| formula | symmetry | system | theory | result |
|---|---|---|---|---|
| Cr3N4 | P-6m2 | (10-14) surface | r2SCAN | specific surface energy 1.78 J m⁻² |
| LiIn3As2Te2 | P-4m2 | - | r2SCAN+rVV10 | E_f -0.55 eV per atom |